Simulation summary

## Si(100)-(2×1) surface with one NH2 and one H per dimer (all NH2 on the same side of the dimer row), etch step (*Si)2(*SiH)Si(NH2) + HF(g) + H2O(g) → (*Si)2SiF(NH2) + *SiH2 + H2O(g) (HF breaking the Si-Si dimer bond, with H2O as the proton's relay), 1.18 nm² slab model
transition-state theory on HSE06-D3(BJ)//r2SCAN+rVV10 results
remark: r2SCAN+rVV10 missed its lab check on barriers
log10 of the rate constant of crossing the barrier in s⁻¹ (from the adsorbed state, 25 °C): -21.4
log10 of the rate constant of crossing the barrier in s⁻¹ (from the adsorbed state, 250 °C): -6.9
log10 of the rate constant of crossing the barrier in s⁻¹ (from the adsorbed state, 600 °C): 0.8

## α-cristobalite SiO2(101) with 4.9 single silanols per nm², reaction O-Hf(C5H5)(NMe2)2* + NH3 → O-Hf(NH2)(NMe2)2* + CpH (co-reactant's ligand exchange; following O-H* + HfCp(NMe2)3 → O-Hf(C5H5)(NMe2)2* + HNMe2; the grafted Hf is bonded to one O of the surface), 1.63 nm² cell
transition-state theory on r2SCAN+rVV10 results
remark: this method missed its lab check on barriers; a barrierless path may exist; a higher saddle may lie on the way; the products lie above the transition state
log10 of the rate constant of crossing the barrier in s⁻¹ (from the adsorbed state, 300 °C): 0.7
log10 of the rate constant of crossing the barrier in s⁻¹ (from the adsorbed state, 400 °C): 2.6